Formula	Case	Functional	Remark	Result
HfO<sub>2</sub> (polar orthorhombic Pca2₁) doped with Ba on 3.12% of the cation sublattice and charge-balanced by vacancies on 1.56% of O sites	coherently strained (001) film, 0% biaxial, disorder represented by one Hf<sub>31</sub>BaO<sub>63</sub> quasirandom cell, single ferroelectric domain, 1-axis long, 3-axis parallel to the fluorite-referenced polarization	LDA	not checked against measurements	stiffness coefficient C11 406 GPa; stiffness coefficient C22 379 GPa; stiffness coefficient C33 376 GPa; stiffness coefficient C23 127 GPa; stiffness coefficient C13 127 GPa; stiffness coefficient C12 158 GPa
Mg-Nb co-doped wurtzite GaN with 16.7% Mg and 8.33% Nb on the cation sites	unstressed single-domain crystal, disorder represented by a single Ga<sub>36</sub>Mg<sub>8</sub>Nb<sub>4</sub>N<sub>48</sub> quasirandom cell	r²SCAN+rVV10	not checked against measurements	stiffness coefficient C11 307 GPa; stiffness coefficient C12 129 GPa; stiffness coefficient C13 103 GPa; stiffness coefficient C33 310 GPa; stiffness coefficient C44 82 GPa
Mg-Ti co-doped wurtzite Al<sub>0.67</sub>Sc<sub>0.33</sub>N with 2.08% Mg and 2.08% Ti on the cation sites	unstressed single-domain crystal, disorder represented by a single Al<sub>30</sub>Sc<sub>16</sub>TiMgN<sub>48</sub> quasirandom cell	r²SCAN+rVV10	not checked against measurements	stiffness coefficient C11 308 GPa; stiffness coefficient C12 151 GPa; stiffness coefficient C13 134 GPa; stiffness coefficient C33 197 GPa; stiffness coefficient C44 103 GPa
ZrO<sub>2</sub> (polar orthorhombic Pca2₁) doped with Be on 3.12% of the cation sublattice and charge-balanced by vacancies on 1.56% of O sites	coherently strained (111) film, -2% biaxial, disorder represented by one Zr<sub>31</sub>BeO<sub>63</sub> quasirandom cell, single ferroelectric domain, 1-axis long, 3-axis parallel to the fluorite-referenced polarization	PBEsol	not checked against measurements	stiffness coefficient C11 377 GPa; stiffness coefficient C22 363 GPa; stiffness coefficient C33 329 GPa; stiffness coefficient C23 123 GPa; stiffness coefficient C13 127 GPa; stiffness coefficient C12 165 GPa
orthorhombic Pca2₁ HfO<sub>2</sub> with Ce on 12.5% of cation sites, the dopants ordered in consecutive neighbouring cation planes perpendicular to the polar phase's a axis	fully relaxed (zero stress), Hf<sub>28</sub>Ce<sub>4</sub>O<sub>64</sub> supercell, single ferroelectric domain, Voigt axes 1 ∥ long lattice vector and 3 ∥ P counted from fluorite	LDA	not checked against measurements	stiffness coefficient C11 393 GPa; stiffness coefficient C22 393 GPa; stiffness coefficient C33 365 GPa; stiffness coefficient C23 134 GPa; stiffness coefficient C13 130 GPa; stiffness coefficient C12 169 GPa
Ga-La co-doped wurtzite AlN with 16.7% Ga and 16.7% La on the cation sites	unstressed single-domain crystal, disorder represented by a single Al<sub>32</sub>Ga<sub>8</sub>La<sub>8</sub>N<sub>48</sub> quasirandom cell	LDA	not checked against measurements	stiffness coefficient C11 273 GPa; stiffness coefficient C12 128 GPa; stiffness coefficient C13 105 GPa; stiffness coefficient C33 302 GPa; stiffness coefficient C44 73 GPa
polar Pca2₁ phase of ZrO<sub>2</sub> with 12.5 cat.% In and 12.5 cat.% Nb	cell and ions relaxed to zero stress, single Zr<sub>24</sub>In<sub>4</sub>Nb<sub>4</sub>O<sub>64</sub> SQS cell, single-domain state, 1 along the long axis, 3 along P measured from the fluorite phase	r2SCAN	not checked against measurements	stiffness coefficient C11 260 GPa; stiffness coefficient C22 357 GPa; stiffness coefficient C33 354 GPa; stiffness coefficient C23 116 GPa; stiffness coefficient C13 67 GPa; stiffness coefficient C12 97 GPa
ZrO<sub>2</sub> (polar orthorhombic Pca2₁) doped with Lu on 12.5% of the cation sublattice and charge-balanced by vacancies on 3.12% of O sites	cell and ions relaxed to zero stress, single Zr<sub>28</sub>Lu<sub>4</sub>O<sub>62</sub> SQS cell, single-domain state, 1 along the long axis, 3 along P measured from the fluorite phase	r²SCAN+rVV10	not checked against measurements	stiffness coefficient C11 336 GPa; stiffness coefficient C22 387 GPa; stiffness coefficient C33 376 GPa; stiffness coefficient C23 133 GPa; stiffness coefficient C13 104 GPa; stiffness coefficient C12 143 GPa
Hf<sub>0.5</sub>Zr<sub>0.5</sub>O<sub>2</sub> (polar orthorhombic Pca2₁) doped with Mg on 6.25% of the cation sublattice and charge-balanced by vacancies on 3.12% of O sites	coherently strained (001) film, 0% biaxial, disorder represented by one Hf<sub>15</sub>Zr<sub>15</sub>Mg<sub>2</sub>O<sub>62</sub> quasirandom cell, single ferroelectric domain, 1-axis long, 3-axis parallel to the fluorite-referenced polarization	r²SCAN+rVV10	not checked against measurements	stiffness coefficient C11 349 GPa; stiffness coefficient C22 386 GPa; stiffness coefficient C33 394 GPa; stiffness coefficient C23 132 GPa; stiffness coefficient C13 107 GPa; stiffness coefficient C12 141 GPa
ZrO<sub>2</sub> (polar orthorhombic Pca2₁) doped with Ga on 6.25% of the cation sublattice and charge-balanced by vacancies on 1.56% of O sites	coherently strained (111) film, 0% biaxial, disorder represented by one Zr<sub>30</sub>Ga<sub>2</sub>O<sub>63</sub> quasirandom cell, single ferroelectric domain, 1-axis long, 3-axis parallel to the fluorite-referenced polarization	PBEsol	not checked against measurements	stiffness coefficient C11 315 GPa; stiffness coefficient C22 366 GPa; stiffness coefficient C33 372 GPa; stiffness coefficient C23 128 GPa; stiffness coefficient C13 103 GPa; stiffness coefficient C12 129 GPa
wurtzite-type ZnO with magnesium substituted on 16.7% of the cation sites	(0001) film, +3% epitaxial strain, one Zn<sub>40</sub>Mg<sub>8</sub>O<sub>48</sub> SQS supercell, single-domain state	r²SCAN+rVV10	not checked against measurements	stiffness coefficient C11 199 GPa; stiffness coefficient C12 115 GPa; stiffness coefficient C13 107 GPa; stiffness coefficient C33 139 GPa; stiffness coefficient C44 48 GPa
wurtzite Al<sub>0.75</sub>Sc<sub>0.25</sub>N alloyed with Zn at 4.17% of the metal sites and O at 4.17% of the non-metal sites	unstressed single-domain crystal, disorder represented by a single Al<sub>34</sub>Sc<sub>12</sub>Zn<sub>2</sub>N<sub>46</sub>O<sub>2</sub> quasirandom cell	r²SCAN+rVV10	not checked against measurements	stiffness coefficient C11 320 GPa; stiffness coefficient C12 145 GPa; stiffness coefficient C13 128 GPa; stiffness coefficient C33 247 GPa; stiffness coefficient C44 101 GPa
HfO<sub>2</sub> in space group Pca2₁ (No. 29)	(011) film, -1% biaxial strain, single domain, axis 1 = long axis, axis 3 ∥ P (fluorite reference)	LDA	not checked against measurements	stiffness coefficient C11 460 GPa; stiffness coefficient C22 436 GPa; stiffness coefficient C33 411 GPa; stiffness coefficient C23 149 GPa; stiffness coefficient C13 149 GPa; stiffness coefficient C12 190 GPa
ZrO<sub>2</sub>:(Ga,F) in the polar Pca2₁ phase, 3.12% cation-site Ga and 1.56% anion-site F	cell and ions relaxed to zero stress, single Zr<sub>31</sub>GaO<sub>63</sub>F SQS cell, single-domain state, 1 along the long axis, 3 along P measured from the fluorite phase	HSE06	not checked against measurements	stiffness coefficient C11 327 GPa; stiffness coefficient C22 394 GPa; stiffness coefficient C33 397 GPa; stiffness coefficient C23 129 GPa; stiffness coefficient C13 94 GPa; stiffness coefficient C12 123 GPa
Sc-doped wurtzite AlN (25% of cations replaced), dopants in full columns along [0001]	σ = 0, Al<sub>36</sub>Sc<sub>12</sub>N<sub>48</sub> supercell, monodomain	LDA	-	stiffness coefficient C11 327 GPa; stiffness coefficient C12 157 GPa; stiffness coefficient C13 134 GPa; stiffness coefficient C33 243 GPa; stiffness coefficient C44 103 GPa
wurtzite-type GaN with yttrium substituted on 16.7% of the cation sites	(0001) film, +2% epitaxial strain, one Ga<sub>40</sub>Y<sub>8</sub>N<sub>48</sub> SQS supercell, single-domain state	LDA	not checked against measurements	stiffness coefficient C11 269 GPa; stiffness coefficient C12 117 GPa; stiffness coefficient C13 108 GPa; stiffness coefficient C33 256 GPa; stiffness coefficient C44 82 GPa
wurtzite-type AlN with gadolinium substituted on 41.7% of the cation sites	unstressed single-domain crystal, disorder represented by a single Al<sub>28</sub>Gd<sub>20</sub>N<sub>48</sub> quasirandom cell	PBEsol	not checked against measurements	stiffness coefficient C11 210 GPa; stiffness coefficient C12 115 GPa; stiffness coefficient C13 116 GPa; stiffness coefficient C33 195 GPa; stiffness coefficient C44 58 GPa
Zn-Zr co-doped wurtzite Al<sub>0.75</sub>Sc<sub>0.25</sub>N with 8.33% Zn and 8.33% Zr on the cation sites	unstressed single-domain crystal, disorder represented by a single Al<sub>28</sub>Sc<sub>12</sub>Zr<sub>4</sub>Zn<sub>4</sub>N<sub>48</sub> quasirandom cell	LDA	not checked against measurements	stiffness coefficient C11 295 GPa; stiffness coefficient C12 156 GPa; stiffness coefficient C13 140 GPa; stiffness coefficient C33 184 GPa; stiffness coefficient C44 92 GPa
Ca-Hf co-doped wurtzite AlN with 4.17% Ca and 4.17% Hf on the cation sites	unstressed single-domain crystal, disorder represented by a single Al<sub>44</sub>Ca<sub>2</sub>Hf<sub>2</sub>N<sub>48</sub> quasirandom cell	PBEsol	not checked against measurements	stiffness coefficient C11 341 GPa; stiffness coefficient C12 137 GPa; stiffness coefficient C13 114 GPa; stiffness coefficient C33 300 GPa; stiffness coefficient C44 102 GPa
wurtzite GaN with Sr on 8.33% of the cation sites and Si on 8.33% of the cation sites	stress-free, one quasi-random Ga40Sr4Si4N48 cell, single domain	r2SCAN	not checked against measurements	stiffness coefficient C11 301 GPa; stiffness coefficient C12 119 GPa; stiffness coefficient C13 100 GPa; stiffness coefficient C33 318 GPa; stiffness coefficient C44 81 GPa
HfO<sub>2</sub>:(Gd,F) in the polar Pca2₁ phase, 3.12% cation-site Gd and 1.56% anion-site F	cell and ions relaxed to zero stress, single Hf<sub>31</sub>GdO<sub>63</sub>F SQS cell, single-domain state, 1 along the long axis, 3 along P measured from the fluorite phase	LDA	not checked against measurements	stiffness coefficient C11 421 GPa; stiffness coefficient C22 412 GPa; stiffness coefficient C33 396 GPa; stiffness coefficient C23 140 GPa; stiffness coefficient C13 134 GPa; stiffness coefficient C12 171 GPa
wurtzite-type AlN with yttrium substituted on 33.3% of the cation sites	(0001) film, +2% epitaxial strain, one Al<sub>32</sub>Y<sub>16</sub>N<sub>48</sub> SQS supercell, single-domain state	r2SCAN	not checked against measurements	stiffness coefficient C11 240 GPa; stiffness coefficient C12 117 GPa; stiffness coefficient C13 112 GPa; stiffness coefficient C33 208 GPa; stiffness coefficient C44 89 GPa
Hf<sub>0.5</sub>Zr<sub>0.5</sub>O<sub>2</sub> (polar orthorhombic Pca2₁) doped with Mg on 3.12% of the cation sublattice and charge-balanced by vacancies on 1.56% of O sites	coherently strained (001) film, +3% biaxial, disorder represented by one Zr<sub>16</sub>Hf<sub>15</sub>MgO<sub>63</sub> quasirandom cell, single ferroelectric domain, 1-axis long, 3-axis parallel to the fluorite-referenced polarization	r²SCAN+rVV10	not checked against measurements	stiffness coefficient C11 156 GPa; stiffness coefficient C22 338 GPa; stiffness coefficient C33 335 GPa; stiffness coefficient C23 97 GPa; stiffness coefficient C13 43 GPa; stiffness coefficient C12 26 GPa
wurtzite-type AlN substituted with calcium on 18.8% of the cation sites and compensating nitrogen vacancies on 6.25% of the nitrogen sites	unstressed single-domain crystal, disorder represented by a single Al<sub>39</sub>Ca<sub>9</sub>N<sub>45</sub> quasirandom cell	HSE06	not checked against measurements	stiffness coefficient C11 270 GPa; stiffness coefficient C12 121 GPa; stiffness coefficient C13 95 GPa; stiffness coefficient C33 220 GPa; stiffness coefficient C44 89 GPa
wurtzite-type GaN with gadolinium substituted on 8.33% of the cation sites	(0001) film, +1% epitaxial strain, one Ga<sub>44</sub>Gd<sub>4</sub>N<sub>48</sub> SQS supercell, single-domain state	r²SCAN+rVV10	not checked against measurements	stiffness coefficient C11 305 GPa; stiffness coefficient C12 123 GPa; stiffness coefficient C13 103 GPa; stiffness coefficient C33 321 GPa; stiffness coefficient C44 88 GPa
ZrO<sub>2</sub> (polar orthorhombic Pca2₁) doped with In on 6.25% of the cation sublattice and charge-balanced by vacancies on 1.56% of O sites	coherently strained (111) film, +2% biaxial, disorder represented by one Zr<sub>30</sub>In<sub>2</sub>O<sub>63</sub> quasirandom cell, single ferroelectric domain, 1-axis long, 3-axis parallel to the fluorite-referenced polarization	r²SCAN+rVV10	not checked against measurements	stiffness coefficient C11 286 GPa; stiffness coefficient C22 359 GPa; stiffness coefficient C33 364 GPa; stiffness coefficient C23 115 GPa; stiffness coefficient C13 81 GPa; stiffness coefficient C12 104 GPa
wurtzite GaN with compensating vacancies on 2.08% of the cation sites and compensating vacancies on 2.08% of the N sites	stress-free, Ga47N47 cell, single domain	r2SCAN	-	stiffness coefficient C11 329 GPa; stiffness coefficient C12 122 GPa; stiffness coefficient C13 88 GPa; stiffness coefficient C33 360 GPa; stiffness coefficient C44 87 GPa
polar orthorhombic (Pca21) ZrO2 with Ti on 6.25% of the cation sites	(001) film at -1% biaxial strain, one quasi-random Zr30Ti2O64 cell, single domain, axis 1 the long one and 3 along the polarization as counted from fluorite	LDA	not checked against measurements	stiffness coefficient C11 425 GPa; stiffness coefficient C22 395 GPa; stiffness coefficient C33 388 GPa; stiffness coefficient C23 139 GPa; stiffness coefficient C13 134 GPa; stiffness coefficient C12 183 GPa
Ca-Hf co-doped wurtzite Al<sub>0.75</sub>Sc<sub>0.25</sub>N with 2.08% Ca and 2.08% Hf on the cation sites	unstressed single-domain crystal, disorder represented by a single Al<sub>34</sub>Sc<sub>12</sub>HfCaN<sub>48</sub> quasirandom cell	r²SCAN+rVV10	not checked against measurements	stiffness coefficient C11 317 GPa; stiffness coefficient C12 146 GPa; stiffness coefficient C13 129 GPa; stiffness coefficient C33 242 GPa; stiffness coefficient C44 101 GPa
polar orthorhombic (Pca21) Hf0.5Zr0.5O2 with S on 3.12% of the anion sites	cell and ions relaxed to zero stress, single Hf<sub>16</sub>Zr<sub>16</sub>O<sub>62</sub>S<sub>2</sub> SQS cell, single-domain state, 1 along the long axis, 3 along P measured from the fluorite phase	PBEsol	not checked against measurements	stiffness coefficient C11 370 GPa; stiffness coefficient C22 354 GPa; stiffness coefficient C33 340 GPa; stiffness coefficient C23 125 GPa; stiffness coefficient C13 112 GPa; stiffness coefficient C12 159 GPa
wurtzite GaN with Zn on 8.33% of the cation sites and O on 8.33% of the anion sites	stress-free, one quasi-random Ga44Zn4N44O4 cell, single domain	PBEsol	not checked against measurements	stiffness coefficient C11 326 GPa; stiffness coefficient C12 126 GPa; stiffness coefficient C13 94 GPa; stiffness coefficient C33 362 GPa; stiffness coefficient C44 85 GPa
polar orthorhombic (Pca21) Hf0.5Zr0.5O2 with La on 6.25% of the cation sites and Ta on 6.25% of the cation sites	(001) film at 0% biaxial strain, one quasi-random Hf14Zr14La2Ta2O64 cell, single domain, axis 1 the long one and 3 along the polarization as counted from fluorite	PBEsol	not checked against measurements	stiffness coefficient C11 345 GPa; stiffness coefficient C22 375 GPa; stiffness coefficient C33 360 GPa; stiffness coefficient C23 131 GPa; stiffness coefficient C13 112 GPa; stiffness coefficient C12 142 GPa